DFT (PBEsol) run on cubic Laves phase LaAl₂, tin substituting for aluminum (Sn(Al)), site fraction 1/32 finished: substitution energy E_sub = -0.3 eV
vdW-DF-cx run on PdSe [P63/mmc] finished: calculated electronic band gap = 0.0 eV; vs measured: PdSe (P42/m): band gap = 0.2 eV (thermal gap)
DFT (PBEsol) run on Ru2AgNi3 [Pm] finished: DOS within ~0.4 eV of E_F = 1.576 states/eV per atom, spin polarization near E_F = -2.29 %, highest spin moment of any atom = 0.427 Bohr magnetons
DFT (PBEsol) run on monoclinic In₇P₂Sb₅ [Cm, #8], neutral indium-on-antimony antisite (In(Sb)) (site 4 of 5), vs. pure elements, 42 atoms/cell finished: ΔE_f = 1.3 eV
SCAN+rVV10 run on triclinic Cs₂CdGeSO₃ [P1, #1] (remark: doubtful: it includes the strain energy of another functional's geometry) finished: formation enthalpy = -1.6 eV/atom
r2SCAN meta-GGA run on SnGe2Te6 [C2/c], (010) surface, 12.3 Å film finished: workfunction = 4.8 eV
r2SCAN meta-GGA run on AgAl2Te4 [P-42m], neutral Ag vacancy, 28-atom cell finished: DOS within ~0.4 eV of E_F = 0.206 states/eV per atom
PET-OMat-S (machine-learned potential) run on tetragonal Sc₂AsSb [P4/mmm, #123], (110) surface, 16.9 Å thick layer finished: surface energy γ = 0.5 J/m2
r²SCAN+rVV10 run on tetragonal ZrFe₄Si₂ [P4₂/mnm, #136], (001) surface, 9.2 Å thick layer finished: magnetic moment = 1.4 μ_B/atom
r2SCAN meta-GGA run on Hf₂S₃Te, 2D sheet finished: IP = 5.3 eV
SOGGA run on orthorhombic Zn₂NBr [Pna2₁, #33], (100) surface, 12.4 Å thick layer finished: CBM depth below vacuum = 4.1 eV
r2SCAN meta-GGA run on tetragonal ZrNbNi₂Ge₄ [P4mm, #99], neutral vacancy on the nickel sublattice (V(Ni)), periodic cell with 32 atoms (remark: doubtful: the result may have an error that comes from the set-up or the analysis) finished: average outward displacement of the defect's nearest neighbors = -0.041 Å
PET-OMat-S (machine-learned potential) run on HfTiMnRh [P4mm] finished: formation enthalpy = -0.6 eV/atom
r2SCAN meta-GGA run on AlYO3 [C2/m] finished: electron band mass = 0.48 mₑ
HSE06 hybrid DFT run on ZnTe [F-43m], Re substituting for Zn, 1 in 16 (remark: doubtful) finished: calculated maximum bandgap in the neighbourhood of the Fermi energy = 0.734 eV; vs measured: undoped ZnTe (F-43m): band gap = 2.26 eV (298 K)
MACE-MPA-0 (machine-learned potential) run on tetragonal Zr₂Ge [I4/mcm, #140] finished: formation enthalpy = -0.7 eV/atom
DFT (PBEsol) run on tetragonal MgZr₃Pd₁₂ [P4/mmm, #123], neutral vacancy on the palladium sublattice (V(Pd)) (site 1 of 5), vs. pure elements, 32 atoms/cell finished: ΔE_f = 1.8 eV
r2SCAN meta-GGA run on Ca5Ga3 [Fmmm], neutral Ca-on-Ga antisite (site 2 of 3), 32-atom cell (remark: doubtful: the average over energy may be far from the value at the Fermi level itself, and can even change the other way) finished: DOS within ~0.4 eV of E_F = 0.721 states/eV per atom
HSE06 hybrid DFT run on orthorhombic Ti₅Ta₂Nb [Fmm2, #42], neutral vacancy on the titanium sublattice (V(Ti)) (site 1 of 3), periodic cell with 32 atoms finished: DOS within ~0.4 eV of E_F = 0.971 states/eV per atom
DFT (PBEsol) run on GdInO3 [P63cm], Zr substituting for In, 1 in 6 (remark: doubtful) finished: total spin magnetic moment of the cell = 41.62 Bohr magnetons, highest spin moment of any atom = 6.865 Bohr magnetons
DFT (PBEsol) run on tetragonal CrAl₄ [I4/m, #87], (110) surface, 9.1 Å thick layer finished: magnetic moment = 0.2 μ_B/atom
HSE06 hybrid DFT run on monoclinic La₈PtAu₂ [C2/m, #12] (remark: doubtful: it includes the strain energy of another functional's geometry) finished: formation enthalpy = -0.5 eV/atom
r2SCAN meta-GGA run on tetragonal MnN, vanadium substituting for manganese, site fraction 1/16 finished: DOS within ~0.4 eV of E_F = 0.331 states/eV per atom, spin polarization near E_F = -7.42 %, highest spin moment of any atom = 3.506 Bohr magnetons
r2SCAN meta-GGA run on tetragonal TaNb₆Pd [I4/mmm, #139], neutral niobium-on-palladium antisite (Nb(Pd)), periodic cell with 32 atoms finished: DOS within ~0.4 eV of E_F = 0.939 states/eV per atom
PET-OMat-S (machine-learned potential) run on In6AlSb7 [I-4m2], neutral In vacancy (site 3 of 3), 28-atom cell, from the pure elements finished: ΔE_f = 2.4 eV
WC run on monoclinic Ba₂CaWO₆ [C2/m, #12], (010) surface, 11.8 Å thick layer finished: IP = 4.8 eV
DFT (PBEsol) run on trigonal LiBa₃Nb₂O₉ [P3̄m1, #164] finished: DOS within ~0.4 eV of E_F = 0.669 states/eV per atom
DFT (PBEsol) run on monoclinic Sr₃Au₄Al₂ [C2/m, #12], neutral strontium interstitial (Srᵢ), vs. pure elements, 27 atoms/cell finished: ΔE_f = 1.6 eV
DFT-LDA run on trigonal SrZn₂F₆ [P3̄1m, #162] finished: calculated maximum bandgap in the neighbourhood of the Fermi energy = 4.856 eV, calculated electronic gap between occupied and empty levels = 4.856 eV
DFT (PBEsol) run on Fe6Al2B [P-62m], neutral N interstitial, 27-atom cell finished: largest atomic shift in the host crystal = 0.167 Å
r²SCAN+rVV10 run on tetragonal ZrNi₂Si₂ [I4/mmm, #139], lithium substituting for nickel (Li(Ni)), site fraction 1/10 finished: DOS within ~0.4 eV of E_F = 0.500 states/eV per atom
r2SCAN meta-GGA run on cubic Co₁₅PdMn₈Ga₈ [F4̄3m, #216] finished: DOS within ~0.4 eV of E_F = 0.677 states/eV per atom, spin polarization near E_F = 12.87 %, highest spin moment of any atom = 3.119 Bohr magnetons